Simulation summary

surface reaction Si2H6* → SiH3SiH2* + H* over Mo(110) in the presence of 2.3 adsorbed acac groups per nm², 1.75 nm² cell, acac: acetylacetonate by rev-vdW-DF2 (remark: this method missed its lab check on clean surfaces' barriers; an adsorbed state may be short-lived; the layer has a lower arrangement that the search missed; further bonds break past the saddle) → reverse barrier height, Eb,rev, from products at infinite separation on the surface 1.21 eV